## LiNi2Sn2 (space group P-3m1), (02-21) surface, no spin
DFT-r2SCAN results
surface energy: 1.08 J/m²

## MgRh2Ge2 (space group P-3m1), (11-20) surface
DFT-r2SCAN results
surface energy: 1.02 J/m²

## Ni5Be4Si2 (space group Immm), (100) surface, no spin
DFT (LDA) results
surface energy: 2.36 J/m²

## AgCr2F7 (space group Imma), (011) facet
DFT-r2SCAN results
remark: may be polar
surface energy: 1.15 J/m²

## ordered Ge0.4375Si0.5625 (space group P1), (1-10) facet
DFT-r2SCAN results
remark: may be polar
surface energy: 1.42 J/m²

## Sn7Te8 (space group P4/mmm), (101) facet
r²SCAN+rVV10 results
surface energy: 0.36 J/m²

## Sr10As2Se7 (space group P-1), (01-1) facet
DFT-r2SCAN results
remark: may be polar
surface energy: 0.76 J/m²

## HgBe4Te5 (space group C222), (051) facet
r²SCAN+rVV10 results
surface energy: 0.45 J/m²

## ordered Na1.875Li0.125RhF6 (space group P3), (0001) facet, alternative slab cut
DFT-r2SCAN results
remark: may be polar
surface energy: 0.36 J/m²

## La5Ge3 (space group P63/mcm), (10-12) facet
DFT-r2SCAN results
surface energy: 0.80 J/m²

## Ta2Ir2AlSb (space group I-42d), (112) surface
DFT-PBEsol results
remark: may be polar
surface energy: 2.11 J/m²

## cubic Laves phase YRh2, (100) facet
DFT-r2SCAN results
surface energy: 1.88 J/m²

## ordered Ba0.5Sr0.5SbO3 (space group R3), (02-21) facet
DFT-r2SCAN results
surface energy: 0.35 J/m²

## TiGeSi (space group Cmcm), (010) facet
DFT-r2SCAN results
surface energy: 1.48 J/m²

## MgNiIr4Zn2 (space group Pmn21), (101) facet, treated as non-magnetic
DFT-r2SCAN results
surface energy: 1.81 J/m²

## InTeI (space group P21/c), (100) facet
r²SCAN+rVV10 results
surface energy: 0.11 J/m²